Crystal, Symmetry, System, Functional, Remark, B0 [GPa], expt.
Li3VO4, I-43m, -, r²SCAN, -, 101, -
2H-NbSe2, "P6_3/mmc, no. 194", -, rev-vdW-DF2, doubtful: a label or description may not fit the structure that was computed, 46, bulk modulus 41 GPa
CoAg4Ni3, "Pm, no. 6", -, PET-OMat-S (machine-learned potential), -, 119, -
ScAg2BiS4, "P2/m, no. 10", -, PET-MAD-S 1.6+D3(BJ) (machine-learned potential), -, 73, -
NaLiPb2S3, "Cm, no. 8", -, PBEsol, -, 23, -
W3Ag2Ni, "P4/mmm, no. 123", -, HSE03, -, 221, -
AgGaS2, "P-4m2, no. 115", -, PBEsol, -, 74, "AgGaS2 (I-42d): bulk modulus 60 GPa (isothermal, static compression)"
La4Au3Ge, Pmm2, -, PET-OMat-S (machine-learned potential), -, 60, -
TiZnPb2, "P4/mmm, no. 123", -, HSE06, -, 70, -
Zr2IrCo, "R-3m, no. 166", -, PET-OMat-S (machine-learned potential), -, 166, -
Sc2Ru4GaTl, "P4/mmm, no. 123", -, PET-MAD-S 1.6 (machine-learned potential), -, 167, -
Hf2Ti2C3O, "R-3m, no. 166", at a pressure of 15 GPa, PBEsol, -, 299, -
Sr2AuP, R3m, -, N12, -, 32, -
Rb2MgH4, "I4/mmm, no. 139", -, PBEsol, -, 21, -
PdSiSe, "Pca2_1, no. 29", -, PBEsol, -, 126, -
K2S5, "C2/m, no. 12", -, r²SCAN, -, 23, -
Eu3ScPt4, "P4/mmm, no. 123", -, SevenNet-0 (machine-learned potential), -, 80, -
BaCa3Ge4O12, "Pm, no. 6", -, rigid-ion Morse (force field), doubtful, 206, -
Au2ZnIn3, "Pn-3m, no. 224", same cell size and shape as Au2Al3Zn, MACE-MPA-0 (machine-learned potential), -, 209, -
Au4Ga4TeSe7, "Pm, no. 6", -, SevenNet-l3i5 (machine-learned potential), -, 19, -
V2NbIr3, P4/mmm, -, r²SCAN, -, 288, -
BiSbTe, "Pnma, no. 62", -, PBEsol, -, 32, -
Mg2La2Sb2O, "I4/mmm, no. 139", -, r²SCAN, -, 72, -
TiMnInC, "P6_3mc, no. 186", -, r²SCAN, -, 101, -